First-principles data

Q: What does HSE give for V_O near the m-HfO2(001)/a-SiO2 interface (6.2 Å into the amorphous SiO2 from interface 2, at a site bonded to 2 Si) (remark: one site in one model; includes a wider rearrangement of the stack; not converged with the cell's size; this method missed its lab check; includes rebonding)?
A: The ΔQ = (Σ m_i ΔR_i²)^½ between charge states +2 and 0 is 18.2 amu^½ Å.

Q: What does ωB97M-V/SMD//B3LYP-D4 give for the first transition state in the aqueous cleavage of the Mo-O bond of MoO2(OH)-OMoO2OH (a cluster model of MoO3) by HF with H3O⁺ (3 further explicit waters, etchant at 1 mol/L, its parts already together, a path on which the metal first binds the new group; at this point: Mo-F forms and H transfer)?
A: The Wiberg bond order (WBO) of the molybdenum–oxygen bond to the leaving group is 0.77, the charge of the central Mo in Knizia's intrinsic atomic orbital scheme is 1.96 e and the IAO-derived partial atomic charge on the O being displaced is -0.79 e.

Task: estimate the HSE06 on r2SCAN geometries result for an O atom (bonded to 3 In; 3.80 Å from the defect) at an O vacancy holding two H (charge +2; as one H on metal and a hydroxyl; the missing O was bonded to 4 In; nearest metals In at 2.1 Å, In at 2.2 Å, In at 2.3 Å, In at 2.7 Å and In at 3.6 Å) in amorphous multicomponent oxide with In, Ga and Zn cations in a mole ratio of 4:1:1 (remark: such values missed their lab check; a learned potential made the glass; includes a lasting rearrangement of the glass).
Answer: ¹⁷O NMR quadrupolar coupling parameter C_Q 5.89 MHz

Q: What does GGA-PBEsol give for the fcc Al Σ17 [001](530) symmetric tilt GB (remark: the same calculation in r2SCAN missed its lab check)?
A: The γ_GB is 0.533 J/m^2.

Task: estimate the rev-vdW-DF2//r2SCAN+rVV10 result for the etch step (*O)3Zr(OH) + HF(g) + H2O(g) → (*O)3ZrF + H2O(g) + H2O(g) (HF replacing OH, with H2O as the proton's relay; Zr in place of the reacting Si atom) on (101)-oriented α-cristobalite SiO2 with 4.9 single surface silanol groups per square nanometer (1.63 nm² cell) (remark: not checked against measurements; a lower adsorbed state, with the proton already passed, may exist).
Answer: E_coads (both molecules before reaction, negative when bound) -1.25 eV

Task: estimate the r²SCAN result for an In atom (neighbours O at 2.06, 2.08, 2.10, 2.19 and 2.27 Å; nearest metal Zn at 3.07 Å; 4.53 Å from the defect) at interstitial H (charge 0; as H on metal; nearest metals Zn at 1.7 Å, Zn at 2.1 Å, Zn at 2.8 Å, Zn at 3.0 Å and Zn at 3.1 Å) in amorphous In-Zn-O with In:Zn = 1:3 (remark: a learned potential made the glass; the structure isn't a minimum in HSE06; this method's Ga and In couplings were 30 to 70% too small in two measured radicals; the isotropic part lacks core polarization; this form is never the stable one in HSE06).
Answer: isotropic ¹¹⁵In HFCC -27.4 MHz, smallest-magnitude principal value of the ¹¹⁵In hyperfine tensor -25.8 MHz, ¹¹⁵In hyperfine coupling tensor principal component (intermediate in magnitude) -28.2 MHz and ¹¹⁵In A-tensor principal value (largest by absolute value) -28.3 MHz

Q: What does DD-r2SCAN give for Ga on Hf's site in HfZrO4 in Pc (net spin 2 μB at charge +1 and 1 μB at charge 0, in a metastable form at charge 0) (remark: the same atoms are lower as another defect; from an extrapolated curve; such values missed their lab check)?
A: The relaxation energy in charge state +1, from the equilibrium geometry of charge state 0 is 1.28 eV and the Huang–Rhys factor in charge state +1, starting from the geometry of charge state 0 is 40.

Task: estimate the a collision-limit estimate on ωB97M(2)//PBE0-D3(BJ) result for the gas-phase reaction Sb(NH2)3 → Sb(NH2)2 + NH2 (remark: not checked against measurements).
Answer: maximum possible log10 k∞ at 200 °C, k∞ in s⁻¹ -14.0, maximum possible log10 k∞ at 300 °C, k∞ in s⁻¹ -8.4 and maximum possible log10 k∞ at 400 °C, k∞ in s⁻¹ -4.4

Q: What does RPBE//rev-vdW-DF2 give for the surface reaction cyclo[CH2CH2CH2CH2CH](ads) → cyclo[CH2CH2CH2CHCH](ads) + H(ads) on Ru(0001)?
A: The reaction barrier measured from the adsorbed reactant is 0.15 eV.

Q: What does LAK on r2SCAN geometries give for a Zn atom (bonded to 3 O; to 4 O without the defect; 1.96 Å from the defect) at an O vacancy (charge 0; the missing O was bonded to 2 In, 1 Ga and 1 Zn; nearest metals In at 1.9 Å, Zn at 2.0 Å, Ga at 2.0 Å, In at 2.1 Å and Zn at 3.3 Å) in amorphous InGaZnO4 (remark: such values missed their lab check; a learned potential made the glass)?
A: The C_Q(⁶⁷Zn) is 29.2 MHz.

Q: What does transition-state theory on r2SCAN on r2SCAN+rVV10 geometries give for one NH3 molecule in hydrogenated amorphous carbon (a-C:H, 36 at.% H, C96H54 cell) (remark: not checked against measurements; the glass is a bond-switching model; for the intact gas, which may also react with the glass; uncertain by an order of magnitude or more; a real film may be far more permeable)?
A: The log₁₀[P/(mol m⁻¹ s⁻¹ Pa⁻¹)] for the dilute gas at 200 °C, 5-cell median is -35.8 and the log₁₀[P/(mol m⁻¹ s⁻¹ Pa⁻¹)] for the dilute gas at 400 °C, 5-cell median is -29.7.

Q: What does r²SCAN give for O dopant at the coincident-lattice interphase boundary between Ir(111) and body-centred cubic Ta(110) (one solute atom per 0.77 nm², matched at 6:5 surface cells, rotated by 19.5°, Ta strained by 0.8% and -1.3%) (remark: not checked against measurements; an idealized interface, with no sites tried inside the Ta; the conductor would break within itself first)?
A: The free-surface segregation energy of a substitutional solute in iridium, segregated to the Ir fracture surface (negative if bound) is -3.74 eV.

Q: What does DFT-LDA give for tetragonal P42/nmc ZrO2 with N occupying 3.12% of anion sites and compensating V_O on 1.56% of O sites (clamped to the polar phase's (001) plane at +2% biaxial strain, in its own lowest orientation, Zr32O61N2 cell) (remark: not checked against measurements; the tetragonal cell is distorted, and is tetragonal only on average)?
A: The shortest lattice parameter of the pseudocubic cell is 5.099 angstrom, the middle pseudocubic lattice parameter is 5.120 angstrom and the longest edge of the pseudocubic cell is 5.312 angstrom.

Q: What does r2SCAN on r2SCAN+rVV10 geometries give for an I atom (in HfI3; bonded to Hf) of reacted HfI4 (split into HfI3 (on Hf and O) and I (on Hf)) on monoclinic HfO2(-111) hydroxylated to 2.3 bridged and 2.3 terminal OH groups/nm² (coverage 0.76 per nm²) (remark: other products may be lower)?
A: The atoms-in-molecules (AIM) charge on I in the ground state is -0.55 e, the Bader charge on I in the core-hole state, including the charge of the hole is 0.14 e and the core-hole-induced increase in the adsorbate's Bader electron count (overestimates CT) is 0.20.

Q: What does r²SCAN give for an O atom (bonded to 1 In, 1 Ga and 1 Zn; 2.98 Å from the defect) at an O vacancy (charge 0; the missing O was bonded to 2 Ga and 1 Zn; nearest metals Zn at 1.6 Å, Ga at 1.6 Å, Ga at 1.6 Å, Ga at 3.1 Å and Ga at 3.3 Å) in amorphous multicomponent oxide with In, Ga and Zn cations in a mole ratio of 1:2:1 (remark: such values missed their lab check; a learned potential made the glass)?
A: The ¹⁷O NMR quadrupolar coupling parameter C_Q is 5.35 MHz and the asymmetry η_Q of the quadrupole coupling tensor is 0.09.

Task: estimate the HSE06 on r2SCAN geometries result for an O atom (bonded to 2 In and 2 Zn at 2.01 to 2.31 Å) in amorphous multicomponent oxide with In, Ga and Zn cations in a mole ratio of 3:1:2 (defect-free, quenched sample 6) (remark: such values missed their lab check; a learned potential made the glass).
Answer: ¹⁷O NMR quadrupolar coupling parameter C_Q -2.52 MHz

Task: estimate the ωB97X-D3(BJ) result for the product-side complex in the gas-phase protolytic ligand exchange MoOF4 + HCl → MoOClF3 + HF (singlet).
Answer: Mo-F bond length (bond that breaks during the reaction) 2.54 angstrom, Mo-F Mayer bond order (bond broken by the reaction) 0.19, H-Cl bond length (bond that breaks during the reaction) 2.60 angstrom, H-Cl Mayer bond order (bond broken by the reaction) 0.03, r(Mo–Cl) for the bond made in the reaction 2.30 angstrom and Mayer bond index of the Mo-Cl bond that the reaction creates 1.01

Task: estimate the scalar-relativistic ωB97M-V result for the Tc–Sb pair (neutral atoms, isolated) (lowest electronic state found, relative to the separate atoms) (remark: not checked against measurements).
Answer: interaction energy ΔE_int at 0.35 Å 8531.5 eV, interaction energy ΔE_int at 0.4 Å 5862.0 eV, interaction energy ΔE_int at 0.45 Å 4214.7 eV, interaction energy ΔE_int at 0.5 Å 3132.2 eV, interaction energy ΔE_int at 0.6 Å 1797.8 eV and interaction energy ΔE_int at 0.7 Å 1034.0 eV

Task: estimate the PBE0-D3(BJ)//ωB97X-D3(BJ) result for the gas-phase ion-pair formation e⁻ + ZrH(NHMe)3 → ZrH(NHMe)2⁺ + NHMe⁻ + e⁻ (remark: not checked against measurements).
Answer: minimum energy thermochemically required for the reaction at 0 K 9.54 eV

Task: estimate the HSE result for a dangling bond on an N atom bonded to three Ga, near the Al2O3–GaN(0001) interface (1.0 Å into the GaN from interface 2, the N face, (000-1), of GaN against Al2O3, total charge +1, reaction: among the atoms of N-H + H on an anion, a step that breaks N-H, O-H, Al-O, Al-O and Al-O and forms N-H, O-Al and O-H) (remark: one path at one site in one model; a more direct path may be much lower; more than one step, with one saddle converged; not checked against measurements).
Answer: reverse barrier 1.51 eV

Task: estimate the r²SCAN result for a Ge vacancy near the heterointerface of Si0.5Ge0.5 coherently grown on Si(001) (4.9 Å into the Si0.5Ge0.5 from interface 1, at a site bonded to 2 Ge + 2 Si) (remark: one site in one model; shallow levels aren't counted).
Answer: stable charge state q at E_F = E_V (Si0.5Ge0.5) 0.00 e and stable charge state for the Fermi level at the Si0.5Ge0.5 conduction band minimum -2 e

Q: What does harmonic transition-state theory on RPBE//rev-vdW-DF2 give for AlHI2* → AlHI* + I* on the Al-terminated θ-CuAl2(001) surface?
A: The log10 of the forward rate constant in s⁻¹ at 200 °C is 11.9, the log10 of the forward rate constant in s⁻¹ at 300 °C is 12.0, the log10 of the forward rate constant in s⁻¹ at 400 °C is 12.1, the lg(k_rev/s⁻¹) at 300 °C, site-normalised, unit coverages is 12.5 and the log10 of the reactive sticking probability at 300 °C is 0.0.

Task: estimate the harmonic transition-state theory on RPBE//rev-vdW-DF2 result for the reaction cyclo[CH(SiI)CHCHCHCH]* → (Cp)* + SiI* on Si-terminated TaSi2(10-12) (remark: only an estimate, as no saddle converged).
Answer: log10 of the forward rate constant in s⁻¹ at 200 °C 8.6, log10 of the forward rate constant in s⁻¹ at 300 °C 9.6, log10 of the forward rate constant in s⁻¹ at 400 °C 10.2 and lg(k_rev/s⁻¹) at 300 °C, site-normalised, unit coverages 5.9

Q: What does r2SCAN + SOC + Boltzmann transport with a constant relaxation time give for AuBe5 in F-43m (r2SCAN structure) (remark: the same calculation in r2SCAN missed its lab check on Hall coefficients for a constant mean free path)?
A: The ordinary Hall effect (OHE) coefficient at 295 K (weak field, negative for electrons) is -1.08 ×10⁻¹⁰ m³/C.